Calculated properties

Sr<sub>2</sub>Ag<sub>3</sub> (space group Immm), on the lattice of Sr2Pd3 / PBEsol / mean distance to the nearest neighbour 2.827 Å / mean distance from the Ag site to its first shell of neighbours 2.933 Å